Calculated properties

## LaYCo2Ge2Si4 (space group Amm2, orthorhombic)
r²SCAN results
V/N: 17 Å³ per atom

## MgZn3S4 (space group P-43m)
DFT-LDA results
V/N: 19 Å³ per atom

## Zr2Ge2TeSe (space group P4mm, tetragonal)
GGA-PBEsol results
V/N: 20 Å³ per atom

## lanthanum platinum copper germanide (La2PtCuGe2) (space group P-6m2, hexagonal)
LAK results
V/N: 24 Å³ per atom

## CaLuSeS (space group R3m, rhombohedral)
r²SCAN results
V/N: 22 Å³ per atom

## potassium rubidium lithium iodide (KRbLi2I4) (space group Amm2, orthorhombic)
GGA-PBEsol results
V/N: 37 Å³ per atom

## MnCo2Bi intermetallic (space group Immm, orthorhombic)
HSE12s results
remark: doubtful: this method may have relaxed the cell to another structure than the given one
V/N: 18 Å³ per atom

## LiIn2SbTe2 (space group I-4m2, tetragonal), (110)-plane biaxial strain: +0.75%
GGA-PBEsol results
V/N: 33 Å³ per atom

## Sc4As3Se (space group Pm-3m, cubic)
DFT-LDA results
V/N: 19 Å³ per atom

## Si3C (space group C2/m, monoclinic), (001)-plane biaxial strain: -1.5%
r²SCAN results
V/N: 15 Å³ per atom

## potassium palladium oxide (K2PdO3) (space group C2/m, monoclinic)
GGA-PBEsol results
V/N: 14 Å³ per atom

## Al3GaC2O2 (space group Fmm2, orthorhombic), +0.8% [010] uniaxial strain
HSE results
V/N: 11 Å³ per atom

## OsAlO4 (space group P21/c)
HSE results
remark: doubtful
V/N: 10 Å³ per atom

## Ta4Mo3 intermetallic (space group P6/mmm, hexagonal)
r²SCAN+SOC results
V/N: 17 Å³ per atom

## Cu2HgGeS3Te (space group Cm, monoclinic)
GGA-PBEsol results
V/N: 21 Å³ per atom

## LaNi4Si (space group Cmmm)
r²SCAN+rVV10 results
V/N: 14 Å³ per atom